First-principles data

| crystal | space group | case | functional | remark | result |
|---|---|---|---|---|---|
| rubidium monouranate | I4/mmm, tetragonal | for T = 300 K | r²SCAN | - | median mean free path Λ of thermal energy carriers 8.6 nm; median phonon group velocity (heat-carrying modes) 2.4 km/s; median relaxation time of heat-carrying phonons 4.5 ps |
| manganese(II) orthogermanate | Pnma, orthorhombic | for T = 600 K | r2SCAN+U | - | frequency at which the normalised accumulated lattice thermal conductivity for 100 nm crystallites reaches 50% 69 cm⁻¹; frequency at which the normalised accumulated lattice thermal conductivity for 100 nm crystallites reaches 90% 201 cm⁻¹ |
| barium yttrium bismuth oxide (Ba2YBiO6) | C2/m, monoclinic | - | r²SCAN | - | average frequency weighted by the Ba partial VDOS 93 cm⁻¹; average frequency weighted by the Y partial VDOS 205 cm⁻¹; average frequency weighted by the Bi partial VDOS 169 cm⁻¹; average frequency weighted by the O partial VDOS 349 cm⁻¹ |
| NdAl3(BO3)4 | R32 | - | r²SCAN | - | largest thickness-shear coupling k² 11.6 %; maximum effective transverse piezoelectric coefficient e_31,f 1.58 C/m²; maximum piezoelectric energy-harvesting figure of merit (FOM) 28.7 GPa |
| MnSe2O5 | Pbcn, orthorhombic | for T = 300 K | r2SCAN+U | - | phonon thermal conductivity 1.7 W/(m·K); lattice contribution to thermal conductivity in the isotopically pure limit 1.7 W/(m·K); lattice thermal conductivity κ_L for 100 nm grains 1.4 W/(m·K); phonon thermal diffusivity 0.77 mm²/s; constant-volume volumetric heat capacity ρc_v 2.24 MJ/(m³ K); anharmonic phonon line width in % of frequency (heat-capacity-weighted average) 3.5 |
| post-perovskite CaPtO3 | - | for T = 300 K | r²SCAN | - | ω at 50% κ_ph accumulation 103 cm⁻¹; ω at 90% κ_ph accumulation 252 cm⁻¹ |
| CaSn2O5 | P-1 | - | HSE06 | - | high-frequency dielectric constant 3.69; index of refraction 1.92; birefringence 0.054; sub-gap reflectivity R 0.099; electronic part of the polarisability (α_el) 11.8 Å³ per formula unit |
| SmAlGe | I41md | holes | r2SCAN + SOC | The undoped crystal's own electrons and holes change the coefficient by 10 μV/K or more up to 10²⁰ per cm³ at 300 K, up to 10²⁰ at 600 K and up to 10²¹ at 900 K, and the second set's often at heavier doping and lower temperature too. Those values, of which some even have their sign reversed, hang on the overlap, and on giving electrons and holes the same relaxation time. r2SCAN can close a real gap. In the DFT code and without spin-orbit coupling, HSE06 gives these bands no gap | thermopower S with 1e+18 carriers/cm³ at 900 K 3 uV/K; thermopower S with 1e+19 carriers/cm³ at 900 K 6 uV/K; thermopower S with 1e+20 carriers/cm³ at 900 K 30 uV/K; thermopower S with 1e+21 carriers/cm³ at 900 K 84 uV/K |
| PbBAsO5 | P31, trigonal | - | r²SCAN | - | V/N 12.8 Å³/atom |
| LaScF6 | Fm-3m | - | r²SCAN | - | isochoric specific heat capacity (298 K) 0.586 J/(g K) |
| dittmarite-type NH4NiPO4·H2O | - | - | r2SCAN+U+rVV10 | - | distance between the nearest hydrogen and oxygen atoms 0.98 Å; distance between the nearest nitrogen and hydrogen atoms 1.03 Å; distance between the nearest phosphorus and oxygen atoms 1.52 Å; distance between the nearest nickel and oxygen atoms 2.02 Å |
| NiSiTe | Pca21, orthorhombic | - | r2SCAN + SOC | The undoped crystal's own electrons and holes change the coefficient by 10 μV/K or more up to 10²¹ per cm³ at 300 K, up to 10²¹ at 600 K and up to 10²¹ at 900 K, and the second set's often at heavier doping and lower temperature too. Those values hang on the overlap, and on giving electrons and holes the same relaxation time. r2SCAN can close a real gap. HSE06 gives these bands no gap | Seebeck coefficient S of the undoped material at 300 K 40 uV/K; Seebeck coefficient S of the undoped material at 600 K 65 uV/K; Seebeck coefficient S of the undoped material at 900 K 65 uV/K |